DFT results

reaction of NbCl5 with SiHCl3 to form Nb(SiCl3)Cl4 and HCl in the gas phase; transition-state theory with Eckart tunneling on r²SCAN-D4//ωB97X-D3(BJ) (remark: not checked against measurements); log10 of the high-pressure-limit rate constant (cm³ molecule⁻¹ s⁻¹) at 100 °C -32.7; log10 of the high-pressure-limit rate constant (cm³ molecule⁻¹ s⁻¹) at 200 °C -29.0; log10 of the high-pressure-limit rate constant (cm³ molecule⁻¹ s⁻¹) at 300 °C -26.5; log10 of the high-pressure-limit rate constant (cm³ molecule⁻¹ s⁻¹) at 400 °C -24.8